Calculated properties

U3As4 [I-43d] was studied in DFT-r2SCAN, where its net magnetic moment μ equals 0.86 μB per atom. Experiment gives it a saturation moment per atom of 0.733 μB (Th3P4 type).

V2CoNiSi2 [P-4m2] (+1% biaxial strain in the (001) plane, other dimensions held) was studied in AM05 (remark: doubtful), where its net magnetic moment μ equals 0.00 μB per atom.

CrAsSe4 [C2/m] (parallel spin alignment) was studied in MVS, where its net magnetic moment μ equals 0.36 μB per atom.

CuNa2F4 [P21/c] (biaxial ε∥ = +1.2%, (010) plane) was studied in vdW-DF, where its net magnetic moment μ equals 0.14 μB per atom.

Within DFT-PBEsol, ZnCuSi2O6 [R3] is found to have a net magnetic moment μ of 0.10 μB per atom.

FeBaS2O8 [P-3m1] (+1.5% uniaxial deformation along [0001], cell otherwise fixed) was studied in r2SCAN0, where its net magnetic moment μ equals 0.33 μB per atom.

VAu2 [Cmcm] was studied in HLE17, where its net magnetic moment μ equals 0.00 μB per atom.

Within DFT-r2SCAN, Ni4Co3Hf2 [C2/m] (biaxial ε∥ = -1.6%, (010) plane) is found to have a net magnetic moment μ of 0.48 μB per atom.

Within DFT-r2SCAN, Pt5Ni7 [Cm] is found to have a net magnetic moment μ of 0.62 μB per atom.

Within MGGAC, SnCrRbSe4 [P1] is found to have a net magnetic moment μ of 0.43 μB per atom.

Within DFT (LDA), Ni3Co3GeSi5 [Pmm2] is found to have a net magnetic moment μ of 0.09 μB per atom.

ScFeSb [P63mc] was studied in TM, where its net magnetic moment μ equals 0.60 μB per atom.

TiY3N [Pm-3m] was studied in r2SCAN+SOC (remark: doubtful), where its net magnetic moment μ equals 0.79 μB per atom.

Within DFT-PBEsol, FeRbO6I [P312] (at p = 10 GPa) is found to have a net magnetic moment μ of 0.22 μB per atom.

MoKCsBr6 [F-43m] was studied in LDA+U, where its net magnetic moment μ equals 0.22 μB per atom.

Within vdW-DF-C09, Ni2IrV2Si4 [P3m1] (-2% strain applied along the [0001] axis) is found to have a net magnetic moment μ of 0.16 μB per atom.

Sr2MnBr6 [R-3] was studied in Hartree-Fock, where its net magnetic moment μ equals 0.56 μB per atom.

NpGa6 [P4/mmm] was studied in DFT (LDA), where its net magnetic moment μ equals 0.00 μB per atom.

Within WC, PuGa [P4/mmm] (remark: not the ground state) is found to have a net magnetic moment μ of 2.64 μB per atom.

Within DFT-PBEsol, CoAlF6 [R-3] is found to have a net magnetic moment μ of 0.50 μB per atom.

Pb2RuCaO6 [R-3] (ordered R-3 structure with 57% unlike-atom pairs) was studied in HISS, where its net magnetic moment μ equals 0.20 μB per atom.

NbCrBa2O6 [Fm-3m] was studied in r2SCAN+rVV10 (remark: not the ground state), where its net magnetic moment μ equals 0.30 μB per atom.

PdCo2CrN [P4/mmm] was studied in PBEsol+SOC, where its net magnetic moment μ equals 0.95 μB per atom.

Within DFT (LDA), MnBBiO [Pmc21] is found to have a net magnetic moment μ of 0.00 μB per atom.